compound, case, method, remark, result
short-circuited TaN(111)/wz-Al0.67Sc0.33N(0001)/TaN(111) heterostructure with each electrode terminated by its Ta plane, "interface with P oriented into the electrode, 8 cation planes in the film, ordered zigzag chains of minority cations, film's in-plane lattice imposed on NaCl-type TaN, abrupt monodomain model", r2SCAN+rVV10, not checked against measurements; the electrode is strained by up to 5.4%, areal density of contacts from the film's Sc to the electrode's Ta 10.9 per nm²; shortest length of contacts from the film's Sc to the electrode's Ta 3.00 Å; mean length of contacts from the film's Sc to the electrode's Ta 3.06 Å
short-circuited TaN(111)/wz-Ga0.67Sc0.33N(0001)/TaN(111) heterostructure with each electrode terminated by its N plane, "8 cation layers thick, ordered alloy with zigzag minority-cation chains, rock-salt TaN strained to match the film, abrupt single-domain model, interface with the polarization pointing away from it", r2SCAN+rVV10, not checked against measurements; the electrode is strained by up to 6.5%; an electrode reconstructed, areal density of contacts from the film's Sc to the electrode's Ta 7.0 per nm²; shortest length of contacts from the film's Sc to the electrode's Ta 3.23 Å; mean length of contacts from the film's Sc to the electrode's Ta 3.23 Å; areal density of contacts from the film's Ga to the electrode's Ta 14.1 per nm²; shortest length of contacts from the film's Ga to the electrode's Ta 3.29 Å; mean length of contacts from the film's Ga to the electrode's Ta 3.32 Å
short-circuited TaN(111)/wz-Al0.75Sc0.25N(0001)/TaN(111) heterostructure with each electrode terminated by its Ta plane, "8 cation layers thick, ordered alloy with zigzag minority-cation chains, rock-salt TaN strained to match the film, abrupt single-domain model, interface with the polarization pointing away from it", r2SCAN+rVV10, not checked against measurements; an electrode reconstructed, areal density of contacts from the film's Sc to the electrode's Ta 8.4 per nm²; shortest length of contacts from the film's Sc to the electrode's Ta 3.07 Å; mean length of contacts from the film's Sc to the electrode's Ta 3.10 Å